Task: estimate the HSEsol result for a (111)-oriented surface of vacancy-ordered double perovskite rubidium hexachlorotitanate (11.8 Å film).
Answer: computed smallest valence-to-conduction band gap at the same k-point 3.557 eV

Q: What does PBE0@PBE give for a (110) film of InN (about 11 Å thick, with Al for the outermost In)?
A: The computed smallest valence-to-conduction band gap at the same k-point is 1.803 eV.